Computed values

Compound & Symmetry & Case & Theory & Remark & Result \\
\hline
Ti2CN & I41/amd, no. 141 & Ga_{i}, ordered alloy & r2SCAN & not checked against measurements; it pushes an atom of N off its site & solution energy (against bulk Ga) 8.99 eV \\
m-hafnium dioxide & - & S_{O}-Va_{O} pair, on O bonded to 3 Hf at 2.08 Å on average and O bonded to 3 Hf at 2.08 Å on average, magnetization 1 μB per cell at charge -1 and 0 μB per cell at charge -2 & HSE06 + one-dimensional multiphonon theory & it has rearranged away from the named sites; one charge is never the lowest (negative U); such values missed their lab check badly, and real capture can be far faster & direct multiphonon capture cross-section at 300 K (electron capture at charge -1) 3e-18 cm²; direct multiphonon capture cross-section at 150 K (electron capture at charge -1) 6.6e-19 cm²; direct multiphonon capture cross-section at 450 K (electron capture at charge -1) 6.1e-18 cm²; direct multiphonon capture coefficient at 300 K (electron capture at charge -1) 2.8e-11 cm³/s; activation energy of the capture cross-section near 300 K (electron capture at charge -1) 0.05 eV \\